[r2SCAN meta-GGA] tetragonal Ir5 Y4 Zr1 (space group P4/mmm, #123): spectral extent of optical hyperbolicity = 0.00 eV, avg. Im ε_inter for λ from 800 to 2500 nm = 45
[r2SCAN meta-GGA] orthorhombic Ag2 Ge1 O5 Ti1 (space group Cmc2₁, #36): formation energy from the elements = -1.69 eV atom⁻¹
[r2SCAN meta-GGA] orthorhombic Ag1 Ca1 Sr1 (space group Pnma, #62): formation energy from the elements = -0.21 eV atom⁻¹
[r2SCAN meta-GGA] orthorhombic Dy2 Ge5 Ir3 (space group Ibam, #72): average Bader volume of Dy = 16.3 Å^3, average Bader volume of Ir = 22.1 Å^3, average Bader volume of Ge = 16.0 Å^3
[r2SCAN meta-GGA] monoclinic Ba2 Ca1 Mg2 (space group P2₁/m, #11): formation energy from the elements = -0.01 eV atom⁻¹
[r2SCAN + spin-orbit coupling] monoclinic Ga1 Ir1 S3 (space group P2₁/m, #11): valence-band spin-splitting energy = 0.00 meV, valence-band spin-splitting strength α_v = 0.00 eV Å, spin-orbit-induced spin splitting in the conduction band = 0.00 meV, linear spin-splitting coefficient of the conduction band = 0.00 eV Å
[r2SCAN meta-GGA] monoclinic Cu1 Li4 O6 Ta1 (space group C2, #5): total magnetic moment per atom = 0.00 Bohr magnetons per atom
[r2SCAN meta-GGA] tetragonal Gd2 H2 Sn1 (space group I4/mmm, #139): ε_2 at 0.5 eV excluding the intraband (Drude) term = 26, ε_2 at 0.75 eV excluding the intraband (Drude) term = 22, ε_2 at 1 eV excluding the intraband (Drude) term = 22, ε_2 at 1.25 eV excluding the intraband (Drude) term = 21, ε_2 at 1.5 eV excluding the intraband (Drude) term = 19, ε_2 at 2 eV excluding the intraband (Drude) term = 16
[r2SCAN meta-GGA] hexagonal Al3 Hf2 Ir1 (space group P6₃/mmc, #194): Hf local moment = 0.30 μ_B, Ir local moment = 0.12 μ_B
[r2SCAN meta-GGA] orthorhombic Fe1 Rb1 S3 Ti1 (space group Cmcm, #63): Ti-site V_zz = -1.71 ×10²¹ V/m², Ti quadrupolar asymmetry parameter η_Q = 0.63, magnitude of the Ti quadrupole coupling constant = 10.2 MHz, highest nuclear quadrupole resonance frequency of titanium = 2.09 MHz
[r2SCAN meta-GGA] tetragonal Al1 Ga2 Ge5 Ti4 (space group I-4m2, #119): modulus of rigidity (G) = 85.0 GPa, Young's modulus = 205 GPa, Poisson's ratio ν = 0.21, density ρ = 6.27 g/cc, bulk modulus B = 116 GPa, Ranganathan–Ostoja-Starzewski anisotropy index = 0.34
[r2SCAN meta-GGA] NbPt2Cu (space group I4/mmm): shortest Nb–Pt bond length = 2.75 angstrom, shortest Pt–Cu bond length = 2.75 angstrom
[r2SCAN meta-GGA] YFeB14 (space group Imma): average Bader volume of Y = 13.4 Å^3, average Bader volume of Fe = 8.8 Å^3, average Bader volume of B = 7.5 Å^3
[r2SCAN meta-GGA] orthorhombic Ge2 Ir1 Tb1 (space group Immm, #71): 5d-projected electron count per Tb site in the occupied bands = 2.2, occupied Tb 5d band centre relative to E_F = -2.90 eV, 5d-projected electron count per Ir site in the occupied bands = 8.1, occupied Ir 5d band centre relative to E_F = -3.14 eV, 4s-projected electron count per Ge site in the occupied bands = 1.4, occupied Ge 4s band centre relative to E_F = -9.04 eV
[r2SCAN meta-GGA] cubic Ca3 Mg1 (space group Pm-3m, #221): real part of the dielectric constant at a wavelength of 633 nm = -11, imaginary part of the relative permittivity at 633 nm = 5.3
[r2SCAN meta-GGA] orthorhombic Cu1 Pt1 S4 Sn1 (space group Imma, #74), 119Sn Mössbauer spectrum: Sn Mössbauer isomer shift with respect to CaSnO₃ or SnO₂ = 1.50 mm/s, Sn quadrupole splitting = 0.46 mm/s, Sn-site V_zz = -5.56 ×10²¹ V/m², Sn quadrupolar asymmetry parameter η_Q = 0.10
[r2SCAN + spin-orbit coupling] tetragonal Ba4 Ga4 Se12 Sn1 (space group P-42₁c, #114): valence-band spin-splitting energy = 0.00 meV, spin-orbit-induced spin splitting in the conduction band = 0.00 meV
[r2SCAN meta-GGA] TaNi5Zn2 (space group I4/mmm): C_abs/V of a small sphere in water (400–700 nm) = 9.9 μm²/μm³, C_abs/V of a small sphere in water (700–1350 nm) = 3.1 μm²/μm³
[r2SCAN meta-GGA] B2 iron rhodium (space group Pm-3m, #221): slope of ln(magnetic moment) vs. ln(volume) = 0.23, bulk modulus B = 216 GPa
[r2SCAN meta-GGA] rhombohedral thallium(I) hexafluoroantimonate (space group R-3m, #166): ratio of bulk to shear moduli (K/G) = 2.80, longitudinal wave velocity = 2.39 km s⁻¹, speed of sound (transverse waves) = 1.18 km s⁻¹, mean sound speed = 1.32 km s⁻¹, Debye temperature θ_D = 154 K, theoretical minimum κ_L = 0.40 W/(m K)
[r2SCAN+rVV10] monoclinic Fr2 Se2 Te1 V1 (space group C2/m, #12): hole effective mass along b = 3.6 m_0, hole mass 2° off the c-axis = 16 m_0
[HSE06 hybrid DFT] monoclinic As2 Bi1 (space group C2/m, #12): calculated E_g (with SOC) = 0.00 eV
[r2SCAN meta-GGA] cubic Fe1 Mn1 Nb1 Si1 (space group F-43m, #216): 3p-projected electron count per Si site in the occupied bands = 3.0, occupied Si 3p band center relative to the valence band maximum = -4.42 eV
[r2SCAN meta-GGA] SnSO4 (space group P21/c): ratio of bulk to shear moduli (K/G) = 1.31, longitudinal wave velocity = 2.88 km s⁻¹, speed of sound (transverse waves) = 1.77 km s⁻¹, mean sound speed = 1.96 km s⁻¹, Debye temperature θ_D = 235 K, theoretical minimum κ_L = 0.58 W/(m K)
[r2SCAN meta-GGA] tetragonal Li1 Ru3 Ta2 (space group P4/mmm, #123): 5d-projected electron count per Ta site in the occupied bands = 3.8, occupied Ta 5d band centre relative to E_F = -3.26 eV, 4d-projected electron count per Ru site in the occupied bands = 7.4, occupied Ru 4d band centre relative to E_F = -2.61 eV
[r2SCAN meta-GGA] triclinic Bi7 Ca1 O24 Ti6 (space group P1, #1): 2p-projected electron count per O site in the occupied bands = 4.9, occupied O 2p band center relative to the valence band maximum = -2.80 eV
[r2SCAN meta-GGA] tetragonal Au1 Pd2 Zn3 (space group P4/mmm, #123): L* = 85, a* = 5, b* (CIELAB color) = 17, C*_ab = 18
[r2SCAN+rVV10] trigonal Bi2 Pb2 S1 Te4 (space group P-3m1, #164): density-of-states mass of conduction electrons = 0.20 m_0, conduction band effective density of states N_c at 300 K = 2.3e+18 per cm³, energy difference between the first and second conduction bands = 0.37 eV, effective mass of holes = 0.38 m_0, m*_DOS,h = 0.35 m_0, N_v at 300 K = 5.1e+18 per cm³
[r2SCAN meta-GGA] orthorhombic Co3 Ni1 V12 (space group Pmmm, #47): C_abs/V of a small sphere in water (400–700 nm) = 9.9 μm²/μm³, C_abs/V of a small sphere in water (700–1350 nm) = 2.3 μm²/μm³
[r2SCAN meta-GGA] orthorhombic Ag5 Eu1 In1 (space group Pnma, #62), 151Eu Mössbauer spectrum: Eu IS vs. EuF₃ = -10.0 mm/s, e²qQ for Eu = 1.86 mm/s, Eu-site V_zz = 1.48 ×10²¹ V/m², Eu quadrupolar asymmetry parameter η_Q = 0.11
[r2SCAN+U] rhombohedral As1 Co1 K1 O4 (space group R-3, #148): convex hull distance ΔE_hull = 0.0 meV per atom, density ρ = 3.73 g/cc
[r2SCAN meta-GGA] Fe5Co6Al (space group Immm): Al-site V_zz = -0.17 ×10²¹ V/m², Al quadrupolar asymmetry parameter η_Q = 0.47, magnitude of the Al quadrupole coupling constant = 0.598 MHz, highest nuclear quadrupole resonance frequency of aluminum = 0.172 MHz